DFT results

solid Ti(C15H39N4Si3)(Me) (C15H39N4Si3 has SMILES C[Si](C)(C)[N-]CCN(CC[N-][Si](C)(C)C)CC[N-][Si](C)(C)C), molecular crystal, space group Pbca, 8 formula units per primitive cell, hypothetical packing copied from the Zr analogue | PBE0-D4//rev-vdW-DF2 (remark: the same calculation in rev-vdW-DF2 missed its lab check on differences between like compounds) | static-lattice sublimation energy: 103.5 kJ/mol | molar enthalpy of sublimation at T = 298 K, taken as the electronic sublimation energy minus 2RT: 98.6 kJ/mol | ΔE_disp (D4 part of the static sublimation energy): 121.2 kJ/mol
sublimation 1/2 Al2(C6H14NO)2(Me)4(s) → AlC8H20NO(g) (C6H14NO has SMILES CC(C)N([O-])C(C)C), 1 formula unit per primitive cell of the P-1 molecular crystal | r²SCAN-D4//rev-vdW-DF2 (remark: the same calculation in rev-vdW-DF2 missed its lab check on differences between like compounds) | static-lattice sublimation energy: 144.3 kJ/mol | subl. enthalpy (298 K): 139.3 kJ/mol
solid Al(C14H23N2O2)(Me)2 (C14H23N2O2 has SMILES CC(C1=NC(C(C)C)CO1)=C1[N-]C(C(C)C)CO1), molecular crystal, space group P212121, 8 formula units per primitive cell | PBE0-D4//rev-vdW-DF2 (remark: the same calculation in rev-vdW-DF2 missed its lab check on differences between like compounds) | static-lattice sublimation energy: 103.3 kJ/mol | molar enthalpy of sublimation at T = 298 K, taken as the electronic sublimation energy minus 2RT: 98.4 kJ/mol | ΔE_disp (D4 part of the static sublimation energy): 111.0 kJ/mol